CrNb5O6 [P4/mmm], double counting: following, bands: r2scan, kelvin: 600 by r2SCAN+DMFT at 600 K → proportion of states on the magnetic ions at the poorer edge of the DMFT band gap, defined as 0 if the gap is absent or set by a broad band 0.00 %
CsNa$_2$Sc$_2$TiSe$_6$ [#164] by DFT-r2SCAN (remark: the magnetic order is undecided) → magnetic moment 0.1 μB/atom
TiMo$_2$N$_4$ [#8] by DFT-r2SCAN → shear modulus 175 GPa, modulus of elasticity 429 GPa
Ti$_2$ON$_2$ [#45] by r2SCANh → formation energy -2.2 eV/atom
Ni$_{16}$O$_{31}$F [#156] by DFT-r2SCAN → formation energy -0.9 eV/atom
Rb2YSbSe2S2 [R-3m] by vdW-DF3-opt2 → theoretical density 4.39 g/cm3, formation energy ΔE$_{cp}$ relative to the most competing phases 8 meV atom⁻¹
CaTiRhAgBi$_3$ [#25] by DFT-r2SCAN → V/N 25 Å^3/atom
ZnGaSnSb$_3$ [#160] by r2SCAN+rVV10 → formation energy 0.0 eV/atom